{"compound": "Ag2Co2F7", "space_group": "I41/amd", "method": "r2SCAN+U", "electrons per atom (filled shells, Ag 4d)": 9.8, "band centre from the Fermi level (filled shells, Ag 4d) [eV]": -1.32, "electrons per atom (filled shells, Co 3d)": 7.0, "band centre from the Fermi level (filled shells, Co 3d) [eV]": -3.28, "electrons per atom (filled shells, F 2p)": 5.7, "band centre from the Fermi level (filled shells, F 2p) [eV]": -4.23}
{"compound": "Ba3YGa2O8", "space_group": "C2/m, monoclinic", "method": "r2SCAN meta-GGA", "electrons per atom (filled shells, Ga 4p)": 0.8, "band centre from the valence band top (filled shells, Ga 4p) [eV]": -2.52, "electrons per atom (filled shells, O 2p)": 5.1, "band centre from the valence band top (filled shells, O 2p) [eV]": -1.34}
{"compound": "C25H30Ag2B2F8N10O2", "space_group": "P1, triclinic", "method": "r2SCAN+rVV10", "electrons per atom (filled shells, O 2p)": 4.7, "band centre from the valence band top (filled shells, O 2p) [eV]": -4.37, "electrons per atom (filled shells, N 2p)": 3.4, "band centre from the valence band top (filled shells, N 2p) [eV]": -4.94, "electrons per atom (filled shells, H 1s)": 0.6, "band centre from the valence band top (filled shells, H 1s) [eV]": -6.18}
{"compound": "C2H12Cl4N4O2OsS2", "space_group": "P-4, tetragonal", "method": "r2SCAN+rVV10", "electrons per atom (filled shells, Cl 3p)": 5.5, "band centre from the valence band top (filled shells, Cl 3p) [eV]": -2.53}
{"compound": "ScHf2Zr5", "space_group": "I4/mmm, tetragonal", "method": "r2SCAN meta-GGA", "electrons per atom (filled shells, Sc 3d)": 1.8, "band centre from the Fermi level (filled shells, Sc 3d) [eV]": -1.23, "electrons per atom (filled shells, Hf 5d)": 3.0, "band centre from the Fermi level (filled shells, Hf 5d) [eV]": -1.36, "electrons per atom (filled shells, Zr 4d)": 3.1, "band centre from the Fermi level (filled shells, Zr 4d) [eV]": -1.36}
{"compound": "LaRhIn2", "space_group": "Cmcm, orthorhombic", "method": "r2SCAN meta-GGA", "electrons per atom (filled shells, In 5s)": 1.1, "band centre from the Fermi level (filled shells, In 5s) [eV]": -6.15, "electrons per atom (filled shells, In 5p)": 2.0, "band centre from the Fermi level (filled shells, In 5p) [eV]": -2.81}
{"compound": "CaRhGe3", "space_group": "I4mm, tetragonal", "method": "r2SCAN meta-GGA", "electrons per atom (filled shells, Rh 4d)": 8.5, "band centre from the Fermi level (filled shells, Rh 4d) [eV]": -2.99, "electrons per atom (filled shells, Ge 4s)": 1.5, "band centre from the Fermi level (filled shells, Ge 4s) [eV]": -8.44, "electrons per atom (filled shells, Ge 4p)": 2.8, "band centre from the Fermi level (filled shells, Ge 4p) [eV]": -3.38}
{"compound": "La2NiRh3Ge4", "space_group": "P-4m2, tetragonal", "method": "r2SCAN meta-GGA", "electrons per atom (filled shells, La 5d)": 2.1, "band centre from the Fermi level (filled shells, La 5d) [eV]": -2.69, "electrons per atom (filled shells, La 4f)": 0.2, "band centre from the Fermi level (filled shells, La 4f) [eV]": -1.86, "electrons per atom (filled shells, Ni 3d)": 8.8, "band centre from the Fermi level (filled shells, Ni 3d) [eV]": -2.11}
{"compound": "C5H9N2O8Tm", "space_group": "C2221, orthorhombic", "method": "r2SCAN+rVV10", "electrons per atom (filled shells, N 2p)": 4.1, "band centre from the valence band top (filled shells, N 2p) [eV]": -5.19, "electrons per atom (filled shells, H 1s)": 0.7, "band centre from the valence band top (filled shells, H 1s) [eV]": -5.93, "electrons per atom (filled shells, Tm 5d)": 1.2, "band centre from the valence band top (filled shells, Tm 5d) [eV]": -4.03}
{"compound": "Y2Ni4RuGe3", "space_group": "P-4m2", "method": "r2SCAN meta-GGA", "electrons per atom (filled shells, Y 4d)": 2.1, "band centre from the Fermi level (filled shells, Y 4d) [eV]": -2.70, "electrons per atom (filled shells, Ni 3d)": 8.8, "band centre from the Fermi level (filled shells, Ni 3d) [eV]": -2.28, "electrons per atom (filled shells, Ru 4d)": 7.4, "band centre from the Fermi level (filled shells, Ru 4d) [eV]": -2.81}
{"compound": "Rb2PtS2", "space_group": "Immm, orthorhombic", "method": "r2SCAN+rVV10", "electrons per atom (filled shells, Rb 4p)": 6.0, "band centre from the valence band top (filled shells, Rb 4p) [eV]": -11.47, "electrons per atom (filled shells, Pt 5d)": 8.7, "band centre from the valence band top (filled shells, Pt 5d) [eV]": -2.77, "electrons per atom (filled shells, S 3p)": 4.9, "band centre from the valence band top (filled shells, S 3p) [eV]": -2.99}
{"compound": "KNpGeBr6", "space_group": "P-31c, trigonal", "method": "r2SCAN+U", "electrons per atom (filled shells, K 3p)": 6.0, "band centre from the valence band top (filled shells, K 3p) [eV]": -13.23, "electrons per atom (filled shells, Np 6d)": 1.7, "electrons per atom (filled shells, Np 5f)": 4.2, "band centre from the valence band top (filled shells, Np 5f) [eV]": -0.31, "electrons per atom (filled shells, Ge 4s)": 2.0}
{"compound": "C30H26N8NiO4S6", "space_group": "P-1, triclinic", "method": "r2SCAN+rVV10", "electrons per atom (filled shells, N 2p)": 2.8, "band centre from the valence band top (filled shells, N 2p) [eV]": -6.40, "electrons per atom (filled shells, H 1s)": 0.6, "band centre from the valence band top (filled shells, H 1s) [eV]": -7.02, "electrons per atom (filled shells, S 3p)": 4.0, "band centre from the valence band top (filled shells, S 3p) [eV]": -3.67}
{"compound": "Gd(NO3)3", "space_group": "P21/c, monoclinic", "method": "r2SCAN+rVV10", "electrons per atom (filled shells, O 2p)": 4.4, "band centre from the valence band top (filled shells, O 2p) [eV]": -3.00}
{"compound": "Tl6O2Se", "space_group": "P31m, trigonal", "method": "r2SCAN+rVV10", "electrons per atom (filled shells, Tl 6s)": 1.6, "band centre from the valence band top (filled shells, Tl 6s) [eV]": -4.60, "electrons per atom (filled shells, Tl 6p)": 1.0, "band centre from the valence band top (filled shells, Tl 6p) [eV]": -3.21, "electrons per atom (filled shells, O 2p)": 4.9, "band centre from the valence band top (filled shells, O 2p) [eV]": -2.47}
{"compound": "KMg4(PO4)3", "space_group": "Pnnm, orthorhombic", "method": "r2SCAN meta-GGA", "electrons per atom (filled shells, K 3p)": 6.0, "band centre from the valence band top (filled shells, K 3p) [eV]": -10.91, "electrons per atom (filled shells, P 3p)": 1.0, "band centre from the valence band top (filled shells, P 3p) [eV]": -4.86, "electrons per atom (filled shells, O 2p)": 5.2, "band centre from the valence band top (filled shells, O 2p) [eV]": -2.58}
{"compound": "Ba6GaN", "space_group": "R-3, rhombohedral", "method": "r2SCAN meta-GGA", "electrons per atom (filled shells, Ba 5p)": 6.0, "band centre from the Fermi level (filled shells, Ba 5p) [eV]": -14.38, "electrons per atom (filled shells, Ga 4s)": 1.8, "band centre from the Fermi level (filled shells, Ga 4s) [eV]": -5.49, "electrons per atom (filled shells, Ga 4p)": 3.1, "band centre from the Fermi level (filled shells, Ga 4p) [eV]": -0.69}
{"compound": "NbPdSe5", "space_group": "Cmcm, orthorhombic", "method": "r2SCAN+rVV10", "electrons per atom (filled shells, Pd 4d)": 8.8, "band centre from the Fermi level (filled shells, Pd 4d) [eV]": -3.71, "electrons per atom (filled shells, Nb 4d)": 4.0, "electrons per atom (filled shells, Se 4p)": 4.2, "band centre from the Fermi level (filled shells, Se 4p) [eV]": -3.08}
{"compound": "RbCa2NpBr8", "space_group": "P2/m, monoclinic", "method": "r2SCAN+U", "electrons per atom (filled shells, Rb 4p)": 6.0, "band centre from the valence band top (filled shells, Rb 4p) [eV]": -9.72, "electrons per atom (filled shells, Np 6d)": 1.7, "electrons per atom (filled shells, Np 5f)": 4.2, "band centre from the valence band top (filled shells, Np 5f) [eV]": -0.35, "electrons per atom (filled shells, Br 4p)": 5.6}
{"compound": "Rb4Nb2Si8O23", "space_group": "P-1, triclinic", "method": "r2SCAN meta-GGA", "electrons per atom (filled shells, Rb 4p)": 6.0, "band centre from the valence band top (filled shells, Rb 4p) [eV]": -8.47, "electrons per atom (filled shells, Nb 4d)": 2.5, "band centre from the valence band top (filled shells, Nb 4d) [eV]": -3.12, "electrons per atom (filled shells, Si 3p)": 0.9, "band centre from the valence band top (filled shells, Si 3p) [eV]": -4.71}
{"compound": "V6Rh5Ir", "space_group": "C2/m, monoclinic", "method": "r2SCAN meta-GGA", "electrons per atom (filled shells, V 3d)": 3.8, "band centre from the Fermi level (filled shells, V 3d) [eV]": -2.30, "electrons per atom (filled shells, Rh 4d)": 8.2, "band centre from the Fermi level (filled shells, Rh 4d) [eV]": -3.51, "electrons per atom (filled shells, Ir 5d)": 7.9, "band centre from the Fermi level (filled shells, Ir 5d) [eV]": -3.83}
{"compound": "La3Ag4Al2", "space_group": "C2/m, monoclinic", "method": "r2SCAN meta-GGA", "electrons per atom (filled shells, Al 3p)": 2.4, "band centre from the Fermi level (filled shells, Al 3p) [eV]": -1.86}
{"compound": "LaAuAs", "space_group": "P3m1, trigonal", "method": "r2SCAN meta-GGA", "electrons per atom (filled shells, La 5d)": 2.1, "band centre from the Fermi level (filled shells, La 5d) [eV]": -2.86, "electrons per atom (filled shells, La 4f)": 0.2, "band centre from the Fermi level (filled shells, La 4f) [eV]": -2.41, "electrons per atom (filled shells, Au 5d)": 9.5, "band centre from the Fermi level (filled shells, Au 5d) [eV]": -5.51}
{"compound": "Sc3PdAu2", "space_group": "P4/mmm, tetragonal", "method": "r2SCAN meta-GGA", "electrons per atom (filled shells, Sc 3d)": 1.8, "band centre from the Fermi level (filled shells, Sc 3d) [eV]": -2.42, "electrons per atom (filled shells, Pd 4d)": 9.3, "band centre from the Fermi level (filled shells, Pd 4d) [eV]": -3.62, "electrons per atom (filled shells, Au 5d)": 9.6, "band centre from the Fermi level (filled shells, Au 5d) [eV]": -5.25}
{"compound": "YMgB", "space_group": "Cmcm, orthorhombic", "method": "r2SCAN meta-GGA", "electrons per atom (filled shells, Y 4d)": 2.2, "band centre from the Fermi level (filled shells, Y 4d) [eV]": -1.90, "electrons per atom (filled shells, B 2p)": 2.5, "band centre from the Fermi level (filled shells, B 2p) [eV]": -3.34}
{"compound": "Ca2Ga7Ge", "space_group": "P-4m2, tetragonal", "method": "r2SCAN meta-GGA", "electrons per atom (filled shells, Ga 4s)": 1.1, "band centre from the Fermi level (filled shells, Ga 4s) [eV]": -6.93, "electrons per atom (filled shells, Ga 4p)": 2.3, "band centre from the Fermi level (filled shells, Ga 4p) [eV]": -3.85, "electrons per atom (filled shells, Ge 4s)": 1.4, "band centre from the Fermi level (filled shells, Ge 4s) [eV]": -8.37}
{"compound": "TlCuHgBr4", "space_group": "P21/m", "method": "r2SCAN+rVV10", "electrons per atom (filled shells, Tl 6s)": 2.0, "band centre from the valence band top (filled shells, Tl 6s) [eV]": -4.03, "electrons per atom (filled shells, Tl 6p)": 0.8, "electrons per atom (filled shells, Cu 3d)": 9.7, "band centre from the valence band top (filled shells, Cu 3d) [eV]": -1.28, "electrons per atom (filled shells, Hg 5d)": 10}
{"compound": "PdCu3", "space_group": "I4/mmm, tetragonal", "method": "r2SCAN meta-GGA", "electrons per atom (filled shells, Pd 4d)": 9.5, "band centre from the Fermi level (filled shells, Pd 4d) [eV]": -3.06, "electrons per atom (filled shells, Cu 3d)": 9.8, "band centre from the Fermi level (filled shells, Cu 3d) [eV]": -2.60}
{"compound": "Mg6Ga5Ge", "space_group": "Cmmm", "method": "r2SCAN meta-GGA", "electrons per atom (filled shells, Ga 4s)": 1.5, "band centre from the Fermi level (filled shells, Ga 4s) [eV]": -6.04, "electrons per atom (filled shells, Ga 4p)": 2.8, "band centre from the Fermi level (filled shells, Ga 4p) [eV]": -3.15, "electrons per atom (filled shells, Ge 4s)": 1.7, "band centre from the Fermi level (filled shells, Ge 4s) [eV]": -8.26}
{"compound": "Ca2SiO4", "space_group": "P21/c, monoclinic", "method": "r2SCAN meta-GGA", "electrons per atom (filled shells, Si 3p)": 0.9, "band centre from the valence band top (filled shells, Si 3p) [eV]": -3.31, "electrons per atom (filled shells, O 2p)": 5.3, "band centre from the valence band top (filled shells, O 2p) [eV]": -1.73}
{"compound": "SrPdPt2Si2", "space_group": "P-3m1, trigonal", "method": "r2SCAN meta-GGA", "electrons per atom (filled shells, Pd 4d)": 9.3, "band centre from the Fermi level (filled shells, Pd 4d) [eV]": -3.48, "electrons per atom (filled shells, Pt 5d)": 9.0, "band centre from the Fermi level (filled shells, Pt 5d) [eV]": -4.07, "electrons per atom (filled shells, Si 3p)": 3.0, "band centre from the Fermi level (filled shells, Si 3p) [eV]": -3.98}
{"compound": "NiTeSe3", "space_group": "C2/m, monoclinic", "method": "r2SCAN meta-GGA", "electrons per atom (filled shells, Se 4p)": 4.3, "band centre from the Fermi level (filled shells, Se 4p) [eV]": -3.80}